DFT results

Task: estimate the r2SCAN+rVV10 result for triclinic MgBiSbF$_{12}$ [#1] (+1.5% biaxial strain in the (001) plane).
Answer: calculated direct gap E$_g$,dir 3.534 eV

Q: What does hybrid DFT (HSE06) give for orthorhombic GeSiO$_4$ [#65] (at 8 GPa)?
A: The calculated direct gap E$_g$,dir is 5.665 eV.

Task: estimate the DD-r2SCANH result for orthorhombic indium orthoniobate [#30] (+2.4% biaxial strain in the (001) plane).
Answer: calculated direct gap E$_g$,dir 5.344 eV

Q: What does DFT (r2SCAN) give for KLiSe6At2 [R3]?
A: The calculated direct gap E$_g$,dir is 1.167 eV.